{"formula": "potassium lutetium diphosphate", "sg": "P21/c, #14", "xc": "r2SCAN", "elastic constant (C46) [GPa]": -1.9}
{"formula": "(P3N5H5Cl4)(P2O2NCl4)", "sg": "P-1, #2", "xc": "r2SCAN+rVV10 shifted to the HSE06 gap", "refractive index at long wavelengths": 1.68, "electronic permittivity": 2.83, "refractive index at 589 nm": 1.70, "birefringence at long wavelengths": 0.035, "birefringence at 589 nm": 0.037, "Abbe number": 49}